Computed values

crystal; symmetry; system; theory; remark; result; experiment
nickel titanium oxide (Ni7Ti9O24); R3; neutral Va_O center, O-rich; r2SCAN; -; energy of formation 5.32 eV; -
(1 0 0) Ba6Lu3Cu4InO10Se4 surface; Cm; -; r2SCAN; -; surface energy γ 1.11 J m-2; -
(0 1 0) KYGeO4 surface; Pnma; -; r²SCAN+rVV10; -; surface energy γ 0.76 J m-2; -
Ba3Sc2O5I2; I4/mmm; -; HSE06; -; calculated energy band gap 4.97 eV; -
niobium tungsten selenide (Nb4W9Se26); P-62c; (0001) facet; r²SCAN+rVV10; -; vacuum work function 5.57 eV; -
potassium sodium oxide (KNaO); P4/nmm; element: O; r2SCAN; -; energy to create one oxygen vacancy on a crystal facet 3.87 eV; -
Na4Li3Ag2Mg3Te8; P1; -; r2SCAN; -; "elastic shear modulus 12 GPa; elastic modulus (E) 31 GPa"; -
Fe2AsP3; Pm; (101) surface, no spin; r²SCAN+rVV10; may be polar; surface energy γ 2.14 J m-2; -
actinium gallium aluminum oxide (Ac2GaAlO6); Fm-3m; -; r2SCAN; -; bulk elastic modulus 197 GPa; -
(1 1 0) L12 Pt3In surface; Pm-3m; -; r2SCAN; -; vacuum work function 4.71 eV; -
scandium titanium nitride (Sc5Ti3N8); R-3m; -; r²SCAN+rVV10; -; "density 4.76 g/cc; E_compound − E_competing phases 4 meV/atom; cohesive energy Ec 6.81 eV atom⁻¹; electronic DOS g(EF) 0.27 per eV per atom"; -
rock-salt ZnO; Fm-3m; -; HSE06; -; net magnetization 0.00 μ_B/atom; "ZnO (P63mc): saturation moment per atom 0.0045 μB (298 K, defect-induced, 480 nm sputtered oxygen-tuned film; thicker films diamagnetic, SQUID magnetometry)"